Simulation summary

Q: What does DFT (r2SCAN) give for the Co-Ni-Rh-Ir compound CoNiRhIr in R3m, no. 160?
A: The mean Bader basin volume (Co) is 10.7 Å³, the mean Bader basin volume (Ni) is 11.3 Å³, the mean Bader basin volume (Rh) is 13.7 Å³ and the mean Bader basin volume (Ir) is 14.7 Å³.

Task: estimate the r²SCAN+rVV10 result for TiS2 in R-3m.
Answer: mean Bader basin volume (Ti) 8.6 Å³ and mean Bader basin volume (S) 25.1 Å³

Task: estimate the DFT (r2SCAN) result for Sr2Ir4GaSi3 in P-4m2.
Answer: mean Bader basin volume (Sr) 16.2 Å³, mean Bader basin volume (Ir) 24.0 Å³, mean Bader basin volume (Ga) 13.0 Å³ and mean Bader basin volume (Si) 12.3 Å³

Task: estimate the DFT (r2SCAN) result for the Hf-Nb-Al compound Hf6NbAl5 in Cmmm, no. 65.
Answer: mean Bader basin volume (Hf) 18.0 Å³, mean Bader basin volume (Nb) 21.0 Å³ and mean Bader basin volume (Al) 19.5 Å³

Q: What does DFT (r2SCAN) give for the titanium chromium silicide TiCrSi in P-62m, no. 189?
A: The mean Bader basin volume (Ti) is 10.2 Å³, the mean Bader basin volume (Cr) is 12.8 Å³ and the mean Bader basin volume (Si) is 18.5 Å³.

Q: What does DFT (r2SCAN) give for the magnesium scandium selenide MgScSe2 in R-3m, no. 166?
A: The mean Bader basin volume (Mg) is 6.0 Å³, the mean Bader basin volume (Sc) is 11.9 Å³ and the mean Bader basin volume (Se) is 32.0 Å³.

Q: What does r²SCAN+U give for Y3Fe4CmO12 in Pm, no. 6?
A: The mean Bader basin volume (Y) is 12.1 Å³, the mean Bader basin volume (Fe) is 7.4 Å³, the mean Bader basin volume (Cm) is 16.0 Å³ and the mean Bader basin volume (O) is 12.2 Å³.

Q: What does DFT (r2SCAN) give for the lanthanum palladium scandium sulfide LaPdScS3 in P21/m, no. 11?
A: The mean Bader basin volume (La) is 20.4 Å³, the mean Bader basin volume (Pd) is 17.8 Å³, the mean Bader basin volume (Sc) is 10.2 Å³ and the mean Bader basin volume (S) is 24.4 Å³.

Task: estimate the DFT (r2SCAN) result for AgV4Se8 in C2/m.
Answer: mean Bader basin volume (Ag) 18.8 Å³, mean Bader basin volume (V) 10.0 Å³ and mean Bader basin volume (Se) 27.6 Å³

Q: What does DFT (r2SCAN) give for the V-Mn-Al compound V4MnAl in C2/m, no. 12?
A: The mean Bader basin volume (V) is 13.0 Å³, the mean Bader basin volume (Mn) is 16.1 Å³ and the mean Bader basin volume (Al) is 12.9 Å³.

Q: What does DFT (r2SCAN) give for ordered Hf0.5Zr1.5Pt in P4mm, no. 99?
A: The mean Bader basin volume (Hf) is 16.9 Å³, the mean Bader basin volume (Zr) is 16.5 Å³ and the mean Bader basin volume (Pt) is 25.0 Å³.

Task: estimate the DFT (r2SCAN) result for NaAc(CN2)2 in I422.
Answer: mean Bader basin volume (Na) 8.9 Å³, mean Bader basin volume (Ac) 21.9 Å³, mean Bader basin volume (C) 5.8 Å³ and mean Bader basin volume (N) 16.8 Å³